Calculated properties

compound  system  theory  remark  result
N on O's site with added H near the interface of amorphous Al2O3 on amorphous InGaZnO4  6.5 Å into the amorphous InGaZnO4 from interface 1  HSE06 hybrid DFT  one site in one model; includes a wider rearrangement of the stack; an unsure charge correction; its depth differs with its charge; the passivant doesn't stay bonded at the defect; not checked against measurements  hydrogen binding energy (positive when bound, relative to the free atom) for a charge-conserving reaction at q = +5 2.55 eV; binding energy of H relative to a free H atom (positive if bound), Fermi level at the VBM of amorphous InGaZnO₄ 4.82 eV; Eb(H) at EF = midgap of a-InGaZnO₄ (vs. free H atom, Eb > 0 means bound) 3.51 eV
Ga vacancy containing extra H near the interface of amorphous HfO₂ on amorphous InGaZnO₄  1.0 Å into the amorphous InGaZnO4 from interface 1  HSE06 hybrid DFT  one site in one model; the defect moves or rebonds away from this site; not checked against measurements  hydrogen binding energy (positive when bound, relative to the free atom) for a charge-conserving reaction at q = -2 5.04 eV
Si(110) with a SiO₂ interlayer beneath HfO₂  Si dangling bond (backed by three Si, a centre of the Pb family) with added H near the interface, 0.6 Å into the Si from interface 4, the lower (110) face of Si against SiO2  HISS  one site in one model; a lower structure may be missing; the same calculation in HSE06 missed its lab check  hydrogen binding energy (positive when bound, relative to the free atom) for a charge-conserving reaction at q = 0 3.48 eV; Eb vs. free H atom (EF = EV of Si, positive if bound) 3.41 eV; binding energy referenced to a single H atom in vacuum (Fermi level midway between the Si VBM and CBM, positive for exothermic binding) 3.48 eV; H detachment energy to a free atom (electron chemical potential at the Si conduction band bottom, positive if bound) 3.31 eV
an O vacancy with added H near the interface of amorphous Al2O3 on β-Ga2O3(-201)  3.3 Å into the β-Ga2O3 from interface 1  HISS  one site in one model; not checked against measurements  hydrogen binding energy (positive when bound, relative to the free atom) for a charge-conserving reaction at q = +1 3.69 eV; binding energy (positive if bound) relative to a free H atom (Fermi level at the CBM of β-Ga2O3) 1.93 eV
N_O-H complex near the a-HfO₂/a-In₃GaZn₂O₈ interface  2.6 Å into the amorphous In3GaZn2O8 from interface 1  HISS  one site in one model; not checked against measurements  hydrogen binding energy (positive when bound, relative to the free atom) for a charge-conserving reaction at q = 0 4.58 eV; H binding energy with EF at the conduction band edge of a-In₃GaZn₂O₈ (free-atom reference, positive = bound) 3.23 eV
(V_O + H) complex near the SiO₂/4H-SiC interface, polar faces  5.0 Å into the amorphous SiO2 from interface 1, the Si face, (0001), of 4H-SiC against SiO2  HSE06 hybrid DFT  one site in one model; not checked against measurements  hydrogen binding energy (positive when bound, relative to the free atom) for a charge-conserving reaction at q = +1 4.21 eV; hydrogen binding energy (positive when bound, relative to the free atom) for a charge-conserving reaction at q = 0 1.85 eV; binding energy with respect to free atomic hydrogen (positive when bound) for EF at the valence band edge of 4H-SiC 3.59 eV; hydrogen binding energy referenced to the isolated atom (Fermi energy at the center of the 4H-SiC bandgap, positive if favorable) 2.02 eV; H binding energy Eb (free-atom reference, positive if bound, EF at the 4H-SiC CBM) 1.85 eV
normal As-As bond with an extra H atom near the Al₂O₃/GaAs(001) interface with As termination  1.0 Å into the GaAs from interface 1, the upper As-terminated (001) face of GaAs against Al2O3  r2SCAN meta-GGA  one site in one model; includes a wider rearrangement of the stack; not checked against measurements  H binding energy Eb (free-atom reference, EF at the GaAs VBM, positive = bound) 1.73 eV
F on N's site with added H near the interface of Si3N4 on the polar faces of GaN  1.2 Å into the GaN from interface 1, the Ga face, (0001), of GaN against Si3N4  r2SCAN meta-GGA  one site in one model; includes a wider rearrangement of the stack; its rebonding leaves an atom further out short of a bond; not checked against measurements  hydrogen binding energy (positive when bound, relative to the free atom) for a charge-conserving reaction at q = 0 0.79 eV